Computed values

TiTe5 (#63); rev-vdW-DF2; formation energy -0.3 eV/atom